| Formula | Symmetry | Method | Result |
|---|---|---|---|
| Ca8Rh3Pt2 | Cmmm | r2SCAN | unscreened plasma energy of free electrons 2.51 eV; least unscreened plasma energy over polarisations 2.33 eV; lowest plasmon 9.97 eV; plasmonic quality −ε1/ε2 at 633 nm 0.37; sunlight absorbed by an opaque piece 45 %; daylight through a 10 nm film 38 % |
| Ba2AuAl4Ge3 | P-4m2 | r2SCAN | unscreened plasma energy of free electrons 3.41 eV; least unscreened plasma energy over polarisations 1.50 eV; lowest plasmon 12.54 eV; sunlight absorbed by an opaque piece 40 %; daylight through a 10 nm film 23 %; width of hyperbolic range 0.23 eV |
| MoGaAl | P-1 | r2SCAN | unscreened plasma energy of free electrons 1.76 eV; least unscreened plasma energy over polarisations 1.56 eV; lowest plasmon 18.15 eV; sunlight absorbed by an opaque piece 49 %; daylight through a 10 nm film 20 %; width of hyperbolic range 0.00 eV |
| Sc5GeTe4 | I4/m | r2SCAN | unscreened plasma energy of free electrons 3.31 eV; least unscreened plasma energy over polarisations 2.93 eV; lowest plasmon 16.88 eV; sunlight absorbed by an opaque piece 61 %; daylight through a 10 nm film 43 %; width of hyperbolic range 0.00 eV |
| Co3Al3Si4 | Im-3m | r2SCAN | unscreened plasma energy of free electrons 3.42 eV; lowest plasmon 20.37 eV; sunlight absorbed by an opaque piece 48 %; daylight through a 10 nm film 31 %; mean interband ε2 from 800 to 2500 nm 35 |
| La2Pd2GeAs | P-6m2 | r2SCAN | unscreened plasma energy of free electrons 3.06 eV; least unscreened plasma energy over polarisations 1.28 eV; lowest plasmon 13.31 eV; sunlight absorbed by an opaque piece 52 %; daylight through a 10 nm film 43 %; width of hyperbolic range 0.12 eV |
| HTeSe2 | C2/m | r2SCAN+rVV10 | unscreened plasma energy of free electrons 6.20 eV; least unscreened plasma energy over polarisations 0.69 eV; lowest plasmon 4.78 eV; width of clear window above plasmon 0.00 eV; plasmonic quality −ε1/ε2 at 633 nm 0.92; sunlight absorbed by an opaque piece 31 % |
| Hf3ZrBN3 | Pm-3m | r2SCAN | unscreened plasma energy of free electrons 5.67 eV; lowest plasmon 14.86 eV; plasmonic quality −ε1/ε2 at 633 nm 0.38; sunlight absorbed by an opaque piece 39 %; daylight through a 10 nm film 45 %; mean interband ε2 from 800 to 2500 nm 24 |
| ZnNi2Se3 | P-3m1 | r2SCAN | unscreened plasma energy of free electrons 2.66 eV; least unscreened plasma energy over polarisations 2.37 eV; lowest plasmon 19.76 eV; sunlight absorbed by an opaque piece 45 %; daylight through a 10 nm film 23 %; width of hyperbolic range 0.00 eV |
| V5Cr | Cmmm | r2SCAN | unscreened plasma energy of free electrons 6.18 eV; least unscreened plasma energy over polarisations 5.48 eV; lowest plasmon 10.33 eV; sunlight absorbed by an opaque piece 36 %; daylight through a 10 nm film 17 %; width of hyperbolic range 0.00 eV |
| Sc2PtAs | Amm2 | r2SCAN | unscreened plasma energy of free electrons 3.39 eV; least unscreened plasma energy over polarisations 2.40 eV; lowest plasmon 15.22 eV; sunlight absorbed by an opaque piece 52 %; daylight through a 10 nm film 23 %; width of hyperbolic range 0.32 eV |
| Zr2Pd2CuAuIn2 | P-4m2 | r2SCAN | unscreened plasma energy of free electrons 4.22 eV; least unscreened plasma energy over polarisations 4.06 eV; lowest plasmon 12.88 eV; plasmonic quality −ε1/ε2 at 633 nm 0.01; sunlight absorbed by an opaque piece 48 %; daylight through a 10 nm film 38 % |
| BiPtTeO6 | P-31c | r2SCAN | unscreened plasma energy of free electrons 2.32 eV; least unscreened plasma energy over polarisations 2.27 eV; lowest plasmon 1.45 eV; width of clear window above plasmon 0.74 eV; sunlight absorbed by an opaque piece 73 %; daylight through a 10 nm film 78 % |
| Rh5In3 | Cmmm | r2SCAN | unscreened plasma energy of free electrons 3.48 eV; least unscreened plasma energy over polarisations 3.34 eV; plasmonic quality −ε1/ε2 at 633 nm 0.31; sunlight absorbed by an opaque piece 38 %; daylight through a 10 nm film 25 %; width of hyperbolic range 0.00 eV |
| rhombohedral nickel carbide | - | r2SCAN | unscreened plasma energy of free electrons 3.70 eV; least unscreened plasma energy over polarisations 3.43 eV; lowest plasmon 10.67 eV; plasmonic quality −ε1/ε2 at 633 nm 0.19; sunlight absorbed by an opaque piece 43 %; daylight through a 10 nm film 30 % |
| ScMgZn6 | Amm2 | r2SCAN | unscreened plasma energy of free electrons 5.37 eV; least unscreened plasma energy over polarisations 5.01 eV; lowest plasmon 12.88 eV; plasmonic quality −ε1/ε2 at 633 nm 0.41; sunlight absorbed by an opaque piece 30 %; daylight through a 10 nm film 18 % |